MoPt2S5Te in Cm by MACE-MPA-0 (machine-learned potential) (remark: doubtful: it includes the strain energy of another functional's geometry) -> heat of formation -0.31 eV atom⁻¹
monoclinic NbS3SeW in Pm, no. 6 by r2SCAN+D3(BJ) -> heat of formation -1.05 eV atom⁻¹
tetragonal As2SeSiY4 in I-4m2, no. 119 by PBEsol -> heat of formation -1.49 eV atom⁻¹
hexagonal Ag3GeSi2Y3 in P-62m, no. 189 by LDA (remark: doubtful: it includes the strain energy of another functional's geometry) -> heat of formation -0.70 eV atom⁻¹
tetragonal AgCa2 in I4/mmm, no. 139 by PBEsol -> heat of formation -0.21 eV atom⁻¹
orthorhombic SbScTe in Pnma, no. 62 by PBEsol -> heat of formation -0.90 eV atom⁻¹
monoclinic Ge3Se4Sn2Te in Cm, no. 8 by r2SCAN+SOC (remark: doubtful: it includes the strain energy of another functional's geometry) -> heat of formation -0.22 eV atom⁻¹
monoclinic Hf2Pt2S3Se5 in Cm, no. 8, two-dimensional (2D) nanosheet, layer count 1 by optB88-vdW (remark: doubtful: it includes the strain energy of another functional's geometry) -> heat of formation -0.81 eV atom⁻¹
monoclinic Cd4HgSeTe4 in Cm, no. 8 by PBEsol -> heat of formation -0.36 eV atom⁻¹
GeCr2VSe2S4 in P1 by r2SCAN (remark: doubtful: it includes the strain energy of another functional's geometry) -> heat of formation -0.75 eV atom⁻¹
monoclinic Cl4HgIn2Pb in C2/m, no. 12 by PET-OMat-S+D3(BJ) (machine-learned potential) -> heat of formation -1.04 eV atom⁻¹
cubic AlMo4Nb8Ta3 in Pm-3m, no. 221 by PET-OMat-S (machine-learned potential) -> heat of formation -0.06 eV atom⁻¹